First-principles data

| crystal | symmetry | case | lab value | method | remark | result |
|---|---|---|---|---|---|---|
| ordered Sn1.25Ge0.25Si1.5C | #42 | - | - | TM | - | density of electronic states g(E) within roughly 0.4 eV on either side of the Fermi level 0.205 states/eV per atom |
| La-Rh-Sn compound LaRhSn2 | #63 | - | - | rev-vdW-DF2 | - | density of electronic states g(E) within roughly 0.2 eV on either side of the Fermi level 0.469 states/eV per atom |
| Rh-Pt compound RhPt8 | #139 | - | - | vdW-DF-C09 | doubtful: it includes the strain energy of another functional's geometry | E_form 0.00 eV atom⁻¹ |
| Ru4Rh5 | I4/mmm | Ni substituting for Rh (next to 8 Rh and 4 Ru), 1 in 15 | - | DFT-r2SCAN | - | density of electronic states g(E) within roughly 0.4 eV on either side of the Fermi level 0.981 states/eV per atom |
| beryllium zinc selenide BeZnSe2 | #31 | (110) surface plane, 10.2 Å slab | - | DFT-r2SCAN | - | γ_surf 0.93 J/m2 |
| iridium palladium nickel silicide IrPdNi2Si2 | #99 | Bi-on-Si substitution (Bi(Si)) (next to 1 Ir, 4 Ni and 4 Pd), 1-in-8 replacement | - | DFT-PBEsol | - | substitution energy 3.11 eV |
| barium copper arsenide BaCuAs | #198 | neutral vacant Cu site (Va(Cu)), 24-atom supercell, elemental reference states | - | DFT-PBEsol | - | formation enthalpy 0.67 eV |
| Mg-Bi compound Mg8Bi | #139 | - | - | DFT-HSE06 | - | density of electronic states g(E) within roughly 0.2 eV on either side of the Fermi level 0.353 states/eV per atom |
| MgPd2Zn | Immm | - | - | DFT-PBEsol | - | density of electronic states g(E) within roughly 0.4 eV on either side of the Fermi level 0.234 states/eV per atom; shear modulus (VRH average) 55.56 GPa; Young's modulus E in the Hill approximation 146.5 GPa; Poisson's ratio (Hill) 0.318; vL (polycrystal) 4.901 km/s; isotropic aggregate VS 2.530 km/s |
| Sr2PoS | P4/mmm | - | - | DFT-HSE06 | - | shear modulus (VRH average) 24.48 GPa; Young's modulus E in the Hill approximation 60.36 GPa; ΔH_mix relative to SrPo (Fm-3m) and SrS (Fm-3m) 150.2 meV per atom; Poisson's ratio (Hill) 0.233; vL (polycrystal) 3.729 km/s; isotropic aggregate VS 2.200 km/s |
| orthorhombic Cu2CdGeSe4 | - | Br-on-Se substitution (Br(Se)) (site 3 of 3), 1-in-16 replacement | undoped Cu2CdGeSe4 (orthorhombic, Pmn21): band gap 1.2 eV | DFT-HSE06 | - | calculated width of the largest electronic gap close to EF 0.293 eV; calculated electronic gap between occupied and empty levels 0.288 eV; total spin magnetic moment of the cell 1 Bohr magnetons; largest on-site spin moment 0.205 Bohr magnetons |
| hafnium titanium vanadium selenide HfTi2VSe8 | - | Cl-on-Se substitution (Cl(Se)) (next to 1 Hf and 2 Ti) in a sheet, 1-in-16 replacement | - | DFT-r2SCAN | - | lattice parameter along the a axis 6.220 Å; length of lattice vector b 7.225 Å; thickness t measured between outermost atomic centres 3.105 Å; average distance from the impurity site to the 3 nearest atoms 2.658 Å; relative change in area per atom 1.248 % |
| magnesium tantalum boride MgTa3B8 | #191 | - | - | DFT-r2SCAN | - | density of electronic states g(E) within roughly 0.4 eV on either side of the Fermi level 0.225 states/eV per atom |
| Pt-Ag compound PtAg | #166 | (10-11) surface plane, 9.6 Å slab | - | DFT-r2SCAN | - | calculated electronic band gap 0.00 eV |
| Hf-Co-Ni-Ga compound HfCo2Ni2Ga3 | #115 | - | - | DFT-r2SCAN | - | density of electronic states g(E) within roughly 0.4 eV on either side of the Fermi level 0.686 states/eV per atom |
| lead oxide Pb3O4 | #135 | Ir-on-Pb substitution (Ir(Pb)) (6-fold site), 1-in-12 replacement | - | DFT-PBEsol | - | substitution energy 0.49 eV |